- Cs2RbFeF6 (I4/m), spins alternating (001) planes: DFT-PBEsol lattice constant a 6.472 angstrom, unit cell dimension c 9.228 angstrom, crystallographic density Dx 4.477 g cm⁻³, average distance from each atom to its closest neighbor 2.247 angstrom
- Cu10AlIn (P-62m), +2% biaxial strain in the (0001) plane: DFT-r2SCAN lattice constant a 4.599 angstrom, unit cell dimension c 8.384 angstrom, crystallographic density Dx 8.403 g cm⁻³, average distance from each atom to its closest neighbor 2.562 angstrom, shortest Cu–X distance (X in the first shell) 2.531 angstrom, largest Cu–ligand distance in the first coordination shell 2.754 angstrom
- cubic RhGe2 (No. 225): DFT-r2SCAN lattice constant a 5.886 angstrom, crystallographic density Dx 8.082 g cm⁻³, average distance from each atom to its closest neighbor 2.549 angstrom
- monoclinic TiSnS2Se2 (No. 12), -0.8% biaxial strain in the (100) plane: r²SCAN+rVV10 lattice constant a 13.68 angstrom, lattice parameter b 3.559 angstrom, unit cell dimension c 6.323 angstrom, crystallographic density Dx 4.733 g cm⁻³, average distance from each atom to its closest neighbor 2.508 angstrom, shortest Ti–X distance (X in the first shell) 2.454 angstrom
- TaPt3Se8 (C2/m): r²SCAN+D3(BJ) lattice constant a 23.62 angstrom, lattice parameter b 3.675 angstrom, unit cell dimension c 6.365 angstrom, crystallographic density Dx 8.727 g cm⁻³, average distance from each atom to its closest neighbor 2.527 angstrom, conventional unit cell angle β 105.6 °
- Mn3Fe2Co2 (Fmmm), +2.4% uniaxial strain along [001]: DFT-r2SCAN lattice constant a 2.939 angstrom, lattice parameter b 4.195 angstrom, unit cell dimension c 29.41 angstrom, crystallographic density Dx 7.225 g cm⁻³, average distance from each atom to its closest neighbor 2.480 angstrom, shortest Co–X distance (X in the first shell) 2.434 angstrom
- trigonal ordered Hf0.75Zr0.25Sb0.5As0.5 (No. 156): DFT-r2SCAN lattice constant a 3.907 angstrom, unit cell dimension c 13.19 angstrom, crystallographic density Dx 9.715 g cm⁻³, average distance from each atom to its closest neighbor 2.727 angstrom
- Ir3Zn4 (R-3m): DFT-r2SCAN lattice constant a 4.237 angstrom, unit cell dimension c 19.99 angstrom, crystallographic density Dx 13.44 g cm⁻³, average distance from each atom to its closest neighbor 2.510 angstrom